Computed values

Q: What does r2SCAN+rVV10 give for Cs<sub>2</sub>TeOF<sub>4</sub> in Cmcm?
A: The formation energy is -2.52 eV atom⁻¹.

Q: What does DFT-PBEsol give for Rb2S3 in Cmc21?
A: The formation energy is -0.82 eV atom⁻¹.